DFT results

Within DD-RSH-CAM, interstitial Cu in As2Se3 (C2/m) (remark: a lower state may be missing; this method missed its lab check) is found to have a highest stable charge state of 1 e and a lowest stable charge state q of -1 e.

The point defect Ag_{Si} in 4H-SiC (on the 2b site with 4 C neighbours at a mean 1.89 Å) was studied in HSE06 hybrid DFT, where its highest stable charge state equals 1 e and its lowest stable charge state q equals -3 e.

Within DD-RSH-CAM, the point defect Al_{C} in Si₂CN₄ (Aea2) (remark: this method missed its lab check) is found to have a highest stable charge state of 3 e and a lowest stable charge state q of -1 e.

Within r2SCAN with HSE06 band edges, the point defect Fᵢ in rutile TiO₂ (remark: a lower state may be missing; the guest may have taken a host atom's site) is found to have a highest stable charge state of 1 e.

Within HSE06 hybrid DFT, the point defect Cl_{Sb} in GaSb-I (remark: a further charge may be stable) is found to have a highest stable charge state of 2 e.

Within r2SCAN with HSE06 band edges, the point defect K_{Si} in sinoite (Si₂ON₂) is found to have a highest stable charge state of 2 e and a lowest stable charge state q of -3 e.

The point defect Rh_{Ge} in zinc blende Ge₀.₅Si₀.₅ was studied in HSE06 hybrid DFT, where its highest stable charge state equals 1 e and its lowest stable charge state q equals -1 e.

Within HSE06 hybrid DFT, the point defect Ti_{In} in ordered In₀.₁₂₅Al₀.₈₇₅N (Cm) (an ordered alloy) (remark: a further charge may be stable; this method missed its lab check) is found to have a highest stable charge state of 1 e and a lowest stable charge state q of 0.00 e.

Hf on Sb's site in rhombohedral Sb2Te3 (R-3m) was studied in r2SCAN+rVV10 with HSE06 band edges (remark: a further charge may be stable; this method missed its lab check), where its highest stable charge state equals 1 e and its lowest stable charge state q equals 0.00 e.

Interstitial W in beta-MoSi2 (P6222) was studied in r2SCAN with HSE06 band edges (remark: a lower state may be missing; a charge may not be stable; a further charge may be stable; this method missed its lab check), where its highest stable charge state equals 2 e and its lowest stable charge state q equals 0.00 e.

Ag on W's site in 2H-WS2 (P63/mmc) was studied in r2SCAN+rVV10 with HSE06 band edges, where its highest stable charge state equals 1 e.

Within DD-RSH-CAM, P on Si's site in ZrSiO4 (I41/amd) (remark: this method missed its lab check) is found to have a highest stable charge state of 1 e and a lowest stable charge state q of -2 e.

Within r2SCAN with HSE06 band edges, the point defect Ge_{Al} in CuAu-I Ga₀.₅Al₀.₅As (an ordered alloy) (remark: a further charge may be stable; this method missed its lab check) is found to have a highest stable charge state of 1 e and a lowest stable charge state q of 0.00 e.

The point defect H_{S} in 1T-HfS₂ (P3̄m1) was studied in HSE06 hybrid DFT (remark: a further charge may be stable; this method missed its lab check), where its highest stable charge state equals 1 e and its lowest stable charge state q equals 0.00 e.

Sb on Al's site in α-AlF3 (R-3c) was studied in r2SCAN with HSE06 band edges (remark: a further charge may be stable), where its highest stable charge state equals 2 e and its lowest stable charge state q equals -2 e.

The point defect Agᵢ in beta-Ga₂O₃ was studied in r2SCAN with HSE06 band edges (remark: a lower state may be missing), where its highest stable charge state equals 3 e and its lowest stable charge state q equals 0.00 e.

Within HSE06 hybrid DFT, the point defect Asᵢ in B-Ta₂O₅ (C2/c) (remark: a lower state may be missing; a further charge may be stable; this method missed its lab check) is found to have a highest stable charge state of 5 e.

The point defect Niᵢ in zinc blende InP (F4̄3m) was studied in DD-RSH-CAM (remark: a lower state may be missing; a further charge may be stable; this method missed its lab check), where its highest stable charge state equals 2 e and its lowest stable charge state q equals 0.00 e.

Within HSE06 hybrid DFT, the point defect Fe_{Ga} in 3C-GaP (remark: this method missed its lab check) is found to have a highest stable charge state of 0.00 e.

Within HSE06 hybrid DFT, Fe on Hf's site in HfZrO4 (Cmmm) (remark: the carriers may be the host's own; a charge may not be stable; this method missed its lab check) is found to have a highest stable charge state of 2 e.

The point defect Clᵢ in C (Fd3̄m) was studied in r2SCAN with HSE06 band edges (remark: a lower state may be missing), where its highest stable charge state equals 1 e and its lowest stable charge state q equals -1 e.

Within r2SCAN with HSE06 band edges, the point defect Alᵢ in cubic Y₂O₃ (Ia3̄) (remark: a lower state may be missing; a further charge may be stable) is found to have a highest stable charge state of 3 e and a lowest stable charge state q of 2 e.

Interstitial P in Dy2O3 (Ia-3) was studied in DD-RSH-CAM (remark: a lower state may be missing; this method missed its lab check), where its highest stable charge state equals 5 e and its lowest stable charge state q equals -3 e.

Within HSE06 hybrid DFT, the point defect Naᵢ in baddeleyite (ZrO₂) (remark: a lower state may be missing; a further charge may be stable; this method missed its lab check) is found to have a highest stable charge state of 1 e and a lowest stable charge state q of 0.00 e.